cubic Ge₅C₃ [P-43m], +1% uniaxial strain along [001] | B3LYP | calculated smallest direct gap: 0.548 eV
trigonal Mg₂SSe [P3m1], at 1 GPa | r²SCAN+D3(BJ) | mean atomic volume: 23.7 Å3/atom
monoclinic Li₃Ni₃SiO₈ [P2/m] | PBE+U | formation energy from the elements: -1.85 eV per atom
rhombohedral Li₂MnV₃O₈ [R3m] | SevenNet-0 (machine-learned potential) | G_Hill: 24.65 GPa | modulus of elasticity (Hill average): 68.59 GPa | C11: 172.9 GPa | C12: 110.5 GPa | C13: 68.16 GPa | C33: 133.6 GPa
rhombohedral SrBi₂TiO₆ [R32] | AM05 | mean atomic volume: 16.3 Å3/atom
cubic Cd₃PbSe₄ [Pm-3m] | PBE | formation energy from the elements: -0.47 eV per atom
Ba2FeNbO6 [P4/mmm], P4/mmm order with 33% unlike pairs | HSE06 (remark: not the ground state) | maximum local spin moment: 4.214 Bohr magnetons
monoclinic MgZn₂S₃ [Cm], Cm order | r2SCAN | formation energy from the elements: -1.19 eV per atom
monoclinic TiNb₂TaC₄ [P2/m], +3% uniaxial strain along [100] | PBE | mean atomic volume: 11.2 Å3/atom
orthorhombic CsLaSeTe [Pmm2] | PBE | CBM effective mass: 0.61 m₀
cubic TaMo₃C₄ [Pm-3m], on the lattice of TaTi3C4 | PBE | bulk modulus B0: 354 GPa
HfV2O6 [C2] | PET-OMat-S (machine-learned potential) | min. optical phonon freq. at Γ (imag. as negative): 54.37 cm-1
monoclinic CoBi₂TiO₆ [C2/c] | PBE+U | unit cell dimension a: 9.769 Å | lattice constant b: 5.587 Å | cell length c: 9.863 Å | angle β between the conventional lattice vectors a and c: 108.7 °
monoclinic Sn₅Ge₃Si₂ [Cm] | PBE | min. Sn–1NN distance: 2.634 Å | maximum first-shell Sn–neighbour separation r_max: 2.864 Å
tetragonal SrPbH₄ [P4/nmm] | vdW-DF-C09 | formation energy from the elements: -0.25 eV per atom
YInAlN3 [P21] | PBE | formation energy from the elements: -0.96 eV per atom
zinc-blende AlP, on the lattice of GaP | PBE (remark: without LO-TO splitting) | highest optical phonon frequency at Γ: 428 cm-1 [experimental value: unstrained AlP (F-43m): zone-centre TO phonon = 54.6 meV, or 440 cm⁻¹ (300 K)]
chalcopyrite CuGaSe₂, +0.5% biaxial strain in the (001) plane | MACE-MPA-0+D3(BJ) (machine-learned potential) | min. optical phonon freq. at Γ (imag. as negative): 61.01 cm-1
tetragonal Ba₃In₂O₅F₂ [I4/mmm] | LDA | mean atomic volume: 16.1 Å3/atom
orthorhombic SnSi₃ [Pmma] | PBEsol | DOS near EF (about ±0.2 eV): 0.152 states/eV per atom
orthorhombic BeCd₂HgSe₄ [Pmm2] | HSE06@PBE | calculated energy gap: 1.32 eV
monoclinic HfNb₂N₃ [C2/m] | SevenNet-l3i5 (machine-learned potential) | bulk modulus B0: 263 GPa
Co [Fm-3m], +1.5% uniaxial strain along [111] | LDA | net spin moment: 1.50 μB/atom [experimental value: unstrained Co (fcc, Fm-3m): saturation moment per atom = 1.751 μB (extrapolated from measurements above the hcp-fcc transformation)]
elpasolite Na₂LiAlH₆, -1% uniaxial strain along [110] | HSE06@PBE | calculated energy gap: 3.75 eV